DFT results

At the optB86b-vdW level, Na2TlAs (P2_1/m) (remark: doubtful: it includes the strain energy of another functional's geometry) shows an enthalpy of formation of -0.31 eV/atom.
At the LDA level, TaSn3Te5SSe2 (Pm) (remark: doubtful: it includes the strain energy of another functional's geometry) shows an enthalpy of formation of -0.26 eV/atom.
According to r2SCAN, Fe2Ga2S5 (P-3m1) (remark: not the ground state; doubtful: it includes the strain energy of another functional's geometry) has an enthalpy of formation of -0.65 eV/atom.
At the r2SCAN+rVV10+SOC level, Zn4Te3Se (I4mm) shows an enthalpy of formation of -0.44 eV/atom.
According to optPBE-vdW, a nanosheet of SnSbTe3 (P2_1/m) (1L nanosheet) (remark: doubtful: it includes the strain energy of another functional's geometry) has an enthalpy of formation of -0.08 eV/atom.
At the AM05 level, ZrMnIn3 (P2/m) (remark: not the ground state; doubtful: it includes the strain energy of another functional's geometry) shows an enthalpy of formation of 0.00 eV/atom.
At the r2SCAN level, SbP5 (P21/m) shows an enthalpy of formation of 0.09 eV/atom.
According to r2SCAN+SOC, In6AlP2As5 (R3m) (remark: doubtful: it includes the strain energy of another functional's geometry) has an enthalpy of formation of -0.42 eV/atom.
At the r2SCAN+D3(BJ) level, a sheet of TaSn2S6 (C2/m) (1 layer) shows an enthalpy of formation of -0.70 eV/atom.
At the r2SCAN level, VFe2Sn3 (Cmmm) shows an enthalpy of formation of 0.05 eV/atom.
According to PET-OMat-S (machine-learned potential), V5MnRu6 (Cmmm) (remark: not the ground state) has an enthalpy of formation of -0.22 eV/atom.
According to rVV10, TaPtS2Se2 (Cm) has an enthalpy of formation of -0.62 eV/atom.
According to vdW-DF2, W2Pt3Pd (Pmm2) (remark: doubtful: it includes the strain energy of another functional's geometry) has an enthalpy of formation of -0.07 eV/atom.
At the LDA level, Nb2Mo3 (R-3m) (remark: doubtful: it includes the strain energy of another functional's geometry) shows an enthalpy of formation of -0.09 eV/atom.
According to LDA, Ca2Al3Ga5 (C222) (remark: doubtful: it includes the strain energy of another functional's geometry) has an enthalpy of formation of -0.39 eV/atom.
According to PET-MAD-S 1.6 (machine-learned potential), BSi2As (I-42d) has an enthalpy of formation of -0.10 eV/atom.